compound, space group, case, theory, result
Rh5AgIn4, P4/mmm, "(101) surface, 6.2 Å film", HSE06 hybrid DFT, work function 3.9 eV
ZrTa₂Si₂, P4/mbm, "Ti(Zr), on 1 of 6 sublattice sites", r2SCAN meta-GGA, substitution energy -0.1 eV
Ir₂Pt, Cmcm, -, r2SCAN meta-GGA, density of states within about 0.4 eV of the Fermi level 1.135 states/eV per atom
Rb₂AgAuH₆(100) slab, I4/mmm, film thickness 5.8 Å, HISS, calculated band gap 4.3 eV